Computed values

| Crystal | Symmetry | Case | Method | Energy difference ΔE with respect to the unstrained lattice [meV per atom] | Uniaxial stress (tension positive) [GPa] |
|---|---|---|---|---|---|
| monoclinic Rb2HfBr4I2 | C2/m | uniaxial strain ε = +2.4% along [010] | PET-OMat-S (machine-learned potential) | 0.723 | 0.220 |